K<sub>2</sub>Hg<sub>2</sub>TeO<sub>6</sub> (C2/m)
functional: r²SCAN shifted to the HSE06 gap
n (λ = 589 nm, E nearly ⊥ ab): 1.88
refractive index n at 10° from [100] (λ = 589 nm): 2.07
refractive index at 589 nm for light polarized along b: 2.09

WO<sub>2</sub>(SeO<sub>3</sub>) (Cc)
functional: r²SCAN shifted to the HSE06 gap
refractive index at 589 nm for light polarized along b: 2.09
refractive index at 589 nm for light polarized almost perpendicular to the bc plane: 2.19
refractive index (589 nm, 8° from c): 2.31

V<sub>4</sub>O<sub>3</sub>F<sub>9</sub> (P1)
functional: r²SCAN+U shifted to the HSE06 gap
refractive index n at 41° from [100] (λ = 589 nm): 1.88
index of refraction at 41° to the b-axis for a wavelength of 589 nm: 2.04
refractive index (589 nm, 44° from c): 2.33

NaSrScF<sub>6</sub> (P-31c)
functional: r²SCAN shifted to the HSE06 gap
refractive index perpendicular to the c axis at 589 nm: 1.43
index of refraction for c-polarized light (589 nm): 1.42

NaSrVF<sub>6</sub> (P312)
functional: r²SCAN+U shifted to the HSE06 gap
refractive index perpendicular to the c axis at 589 nm: 1.44
index of refraction for c-polarized light (589 nm): 1.43

Rb<sub>2</sub>LiRuCl<sub>6</sub> (P-3m1)
functional: r²SCAN+rVV10 shifted to the HSE06 gap
refractive index perpendicular to the c axis at 589 nm: 1.97
index of refraction for c-polarized light (589 nm): 1.88

Zn2NiTeO6 (C2/c)
functional: r²SCAN+U shifted to the HSE06 gap
refractive index n at 39° from [100] (λ = 589 nm): 2.05
refractive index (589 nm, 18° from c): 2.08
refractive index at 589 nm for light polarized along b: 2.09

Li<sub>2</sub>BiSbSe<sub>4</sub> (P2/m)
functional: r²SCAN shifted to the HSE06 gap+SOC
refractive index n at 4° from [100] (λ = 589 nm): 4.14
n (λ = 589 nm, E nearly ⊥ ab): 4.35
refractive index at 589 nm for light polarized along b: 4.46

NaLaRhH<sub>5</sub> (P4/nmm)
functional: r²SCAN shifted to the HSE06 gap
refractive index perpendicular to the c axis at 589 nm: 2.17
index of refraction for c-polarized light (589 nm): 2.51

CsAlP<sub>2</sub>Se<sub>7</sub> (C2)
functional: r²SCAN+rVV10 shifted to the HSE06 gap
n(589 nm, E ⊥ ab): 2.44
refractive index at 589 nm for light polarized along b: 2.69
refractive index n along [100] at λ = 589 nm: 2.82

CeCr3(BO3)4 (R32)
functional: r²SCAN+U shifted to the HSE06 gap
refractive index perpendicular to the c axis at 589 nm: 1.94
index of refraction for c-polarized light (589 nm): 1.86

Sr<sub>2</sub>NdPaS<sub>6</sub> (P2<sub>1</sub>/c)
functional: r²SCAN+rVV10 shifted to the HSE06 gap
refractive index n at 7° from [100] (λ = 589 nm): 2.49
n (λ = 589 nm, E nearly ⊥ ab): 2.50
refractive index at 589 nm for light polarized along b: 2.52

NbOIBr<sub>2</sub> (C2)
functional: r²SCAN+rVV10 shifted to the HSE06 gap
refractive index at 589 nm for light polarized along b: 2.72
refractive index at 589 nm for light polarized almost perpendicular to the bc plane: 2.72
refractive index (589 nm, 8° from c): 3.36

C<sub>14</sub>H<sub>18</sub>Br<sub>2</sub>N<sub>2</sub>O<sub>2</sub> (P2<sub>1</sub>/c)
functional: r²SCAN+rVV10 shifted to the HSE06 gap
n (λ = 589 nm, E nearly ⊥ ab): 1.68
refractive index at 589 nm for light polarized along b: 1.84
refractive index n at 7° from [100] (λ = 589 nm): 1.87

Cs<sub>3</sub>RbHg<sub>2</sub>Sn<sub>2</sub> (Pm)
functional: r²SCAN shifted to the HSE06 gap
refractive index at 589 nm for light polarized along b: 3.93
refractive index n at 30° from [100] (λ = 589 nm): 2.62
refractive index (589 nm, 49° from c): 4.43

BaAg<sub>2</sub>SiSe<sub>4</sub> (I-42m)
functional: r²SCAN+rVV10 shifted to the HSE06 gap
refractive index perpendicular to the c axis at 589 nm: 2.85
index of refraction for c-polarized light (589 nm): 2.59